First-principles data

Task: estimate the HISS result for V_O plus 2 N replacing 2 neighboring O, near the a-HfO$_{2}$/a-In$_{2}$O$_{3}$ heterointerface (in the amorphous HfO$_{2}$, 0.0 Å away from interface 1) (remark: one site in one model; the defect moves or rebonds away from this site; includes a wider rearrangement of the stack; an unsure charge correction; the same calculation in HSE06 missed its lab check).
Answer: transition level above valence band of amorphous In2O3 (+4/+3) 2.10 eV